Crystal & Space group & Case & Theory & Remark & Result \\
\hline
Sc3PtZn3Si2 & P-62m & (10-10) surface, 11.3 Å film & r2SCAN meta-GGA & - & electron work function 3.34 eV \\
K3F2Br & Immm & Se substituting for Br, 1 in 5 & DFT (PBEsol) & - & M_tot per cell 1 μB; largest single-site spin moment (m_max) 0.818 μB \\
Y6As2SbBi3 & P-1 & neutral Sb-on-As antisite, 36-atom cell & r2SCAN+D3(BJ) & - & average DOS within approximately ±0.4 eV of the Fermi level 0.136 states/eV per atom \\
HfAu4Ga & Cmmm & (100) surface, 4.9 Å film & r2SCAN+SOC & doubtful: it includes the strain energy of another functional's geometry & specific surface energy 0.99 J/m^2 \\
KCaClBr2 & Cmcm & (110) surface, 12.1 Å film & HISS+SOC & - & IP 7.65 eV \\
Ru1 Ti3 & No. 71 & - & HSE06 hybrid DFT & doubtful: it includes the strain energy of another functional's geometry & ΔHf -0.49 eV/atom \\
Al3 As4 In4 P3 & No. 8 & Ge-for-Al substitution (GeAl) (site 2 of 3), 1 in every 9 substituted & SevenNet-0 (machine-learned potential) & - & substitution energy 1.09 eV \\
Gd5 La1 Mg2 Pt1 & No. 38 & - & DFT (PBEsol) & - & cell volume per atom 28.2 Å3/atom \\